formula & case & functional & remark & result \\
\hline
thermal ALD of Mo on Mo(110) using Mo(C$_6$H$_6$)$_2$ and O$_3$ & doses: 10 Pa for 2 s then 100 Pa for 10 s, with 5 s purges & a mean-field microkinetic model on RPBE//rev-vdW-DF2 (worse than guessing on published processes) & this model missed its lab check; the model has no sink for the precursor's carbon, so any that stays limits growth; saturation is unsure, as dense layers rebuild the surface; no growth of Mo, with solid Mo4O11 favoured; that may be false, as this functional puts deposition too far uphill; the lack of growth may be false, as a ligand can't leave in the model & net Mo atom uptake per ALD cycle at 200 °C 0.00 atoms/nm² \\
AB-type thermal ALD of MoSi$_2$ on silicon-terminated hexagonal MoSi$_2$(10$\bar{1}$1) (A = MoBr$_4$, B = SiH$_4$) & doses: 10 Pa for 2 s then 100 Pa for 10 s, with 5 s purges & a mean-field microkinetic model on optB88-vdW//rev-vdW-DF2 (worse than guessing on published processes) & this model missed its lab check; growth from the precursor alone may be false; some by-products' volatility is assumed; saturation is unsure, as dense layers rebuild the surface; self-limited growth, off the film's composition & net Mo atom uptake per ALD cycle at 100 °C 2.2 atoms/nm²; net Si atom uptake per ALD cycle at 100 °C 0.94 atoms/nm² \\